Crystal, Symmetry, Method, Remark, Result
MoZn4In8Sn3P15O, Pm, r2SCAN, the magnetic order is undecided, magnetization M 0.04 μ_B/atom
AuB₆N₄, P3̄, r2SCAN, -, density ρ 4.73 g/cm³; energy above the convex hull of competing phases 126 meV atom⁻¹; E_coh 6.31 eV/atom; density of states at the Fermi level 0.07 per eV per atom